N12 gives the (100) surface of PtPdZn4 in C2/m (12.2 Å film) a mean density of states in a window of roughly ±0.2 eV centred on E_F of 0.274 states/eV per atom.

optB88-vdW gives a (010)-oriented film of VRh5 (about 11 Å thick) a mean density of states in a window of roughly ±0.2 eV centred on E_F of 1.002 states/eV per atom.

LDA gives a two-dimensional (2D) nanosheet of Hf4ZrSe8Te2 in No. 8 (2 layers) a mean density of states in a window of roughly ±0.2 eV centred on E_F of 0.146 states/eV per atom.

r2SCAN predicts that the (110) facet of Ba2Ca3Ag2 in No. 12 (8.4 Å film) has a mean density of states in a window of roughly ±0.2 eV centred on E_F of 0.965 states/eV per atom.

rev-vdW-DF2 predicts that NbWMo3 in I4mm has a mean density of states in a window of roughly ±0.2 eV centred on E_F of 0.499 states/eV per atom.

r2SCAN predicts that NaTbSe2 in No. 166 has a mean density of states in a window of roughly ±0.2 eV centred on E_F of 1.195 states/eV per atom, an average v_F of 0.501 10⁵ m/s, a spin polarization near the Fermi level of -100 % and a largest on-site spin moment of 5.802 μB.

LDA predicts that the (110) facet of Ru2Ir3Zn in No. 123 (5.7 Å film) has a mean density of states in a window of roughly ±0.2 eV centred on E_F of 1.165 states/eV per atom.

r2SCAN+D3(BJ) predicts that a sheet of Hf2TaS3Te3 in Cm (2 layers) has a mean density of states in a window of roughly ±0.2 eV centred on E_F of 0.402 states/eV per atom.